Computed values

r2SCAN+D3(BJ) run on PdNb2Se6 (space group No. 12), -1.5% biaxial strain in the (100) plane finished: density of states within about 0.2 eV of the Fermi level = 0.161 states/eV per atom, energy relative to the unstrained cell = 3.626 meV/atom, mean in-plane stress, positive in tension = -1.788 GPa
r²SCAN run on Fe2PtB2 (space group No. 127) finished: density of states within about 0.2 eV of the Fermi level = 0.568 states/eV per atom, spin polarisation near the Fermi level = -44.65 %, largest spin moment on one atom = 2.727 μB
HLE17 run on TaAg (space group P4/mmm) finished: density of states within about 0.2 eV of the Fermi level = 1.013 states/eV per atom, mean Fermi velocity = 4.903 10⁵ m/s
PBEsol+SOC run on FeCo3Si2 (space group No. 12) finished: density of states within about 0.2 eV of the Fermi level = 0.914 states/eV per atom, largest spin moment on one atom = 2.407 μB, largest orbital moment on one atom, in size = 0.061 μB
PBEsol run on Cu2ZnSnSe2Te2 (space group No. 5), +0.75% uniaxial strain along [001] finished: density of states within about 0.2 eV of the Fermi level = 0.082 states/eV per atom, energy relative to the unstrained cell = 0.178 meV/atom, uniaxial stress, positive in tension = 0.305 GPa
MS0 run on UCo2In (space group No. 225) (remark: doubtful) finished: density of states within about 0.2 eV of the Fermi level = 1.277 states/eV per atom, mean Fermi velocity = 1.914 10⁵ m/s, spin polarisation near the Fermi level = -58.55 %, largest spin moment on one atom = 1.851 μB
PBEsol run on HfNi2Si2 (space group No. 139), -1% uniaxial strain along [110] finished: density of states within about 0.2 eV of the Fermi level = 0.538 states/eV per atom, energy relative to the unstrained cell = 0.867 meV/atom, uniaxial stress, positive in tension = -2.177 GPa
vdW-DF run on NbTi2SSe5 (space group No. 156), +3% biaxial strain in the (0001) plane, other dimensions held (remark: doubtful) finished: density of states within about 0.2 eV of the Fermi level = 0.460 states/eV per atom
SOGGA run on BaAgSn6 (space group No. 123) finished: density of states within about 0.2 eV of the Fermi level = 0.444 states/eV per atom
HISS run on TaCo2 (space group No. 227) finished: density of states within about 0.2 eV of the Fermi level = 0.636 states/eV per atom, spin polarisation near the Fermi level = -2.55 %, largest spin moment on one atom = 1.737 μB
PBEsol run on HfZrTa2N4 (space group No. 160), on the lattice of HfZrV2N4 finished: density of states within about 0.2 eV of the Fermi level = 0.330 states/eV per atom
HSE06 run on CaPt2As (space group I-42d) finished: density of states within about 0.2 eV of the Fermi level = 0.203 states/eV per atom